Q: What does hybrid DFT (HSE06) give for an aluminum dopant on a tin site paired with an antimony dopant on a tin site (Al_Sn–Sb_Sn) in cassiterite (tin(IV) oxide) (charge +1, spin 1/2, about C1 symmetry, nucleus: Sn with 6 O at 2.03 to 2.22 Å, 2.22 Å from the atom with the most spin, the lower in isotropic coupling's size of 2 such) (remark: the isotropic part lacks core polarization)?
A: The ¹¹⁹Sn isotropic hyperfine parameter is 108 MHz and the anisotropic ¹¹⁹Sn hyperfine coupling constant b (A∥ = a + 2b) is 6.29 MHz.